compound & system & theory & remark & net Bader charge of that oxygen atom [e] \\
\hline
O_i in low-density a-InGaZnO4 (ρ = 4.75 g/cm³) & charge -1, with O bonded to Ga at 1.94 Å, In at 2.25 Å, In at 2.26 Å, Zn at 2.47 Å & r²SCAN & a learned potential made the glass & -1.01 \\